Task: estimate the transition-state theory on r²SCAN+rVV10 result for the reaction HfCl4 → HfCl3* + Cl* at a full inhibitor layer of butylphosphonic acid (bound by BuPO3H2 → PC4H10O3* + ½ H2; 5.7 per nm²), less one molecule per cell, on bare Ru(0001) (1.57 nm² cell, gas at 10 Pa) (remark: not checked against measurements; from a constrained structure, not a true saddle; the inhibitors move aside, over an unknown barrier; the reference layer relaxed to a lower form; the top may be a constrained point on the way into the layer; with estimated vibrations).
Answer: log10 of the attempt frequency for reaction from the adsorbed state in s⁻¹ at 250 °C 12.4 and common logarithm of the forward reaction rate coefficient (per second, from the adsorbed state) at 250 °C 0.2

Q: What does transition-state theory on r²SCAN+rVV10 give for the reaction Mo(C6H6)2 → C12H11Mo* + H* (by C-H scission) at a full inhibitor layer of acetylacetone (enol) (bound by Hacac → C5H7O2* + ½ H2; 2.7 per nm²) on bare W(110) (1.48 nm² cell, gas at 10 Pa) (remark: not checked against measurements; an unconfirmed saddle; the top may be a constrained point on the way into the layer; with estimated vibrations)?
A: The log10 of the attempt frequency for reaction from the adsorbed state in s⁻¹ at 250 °C is 11.9 and the common logarithm of the forward reaction rate coefficient (per second, from the adsorbed state) at 250 °C is -15.3.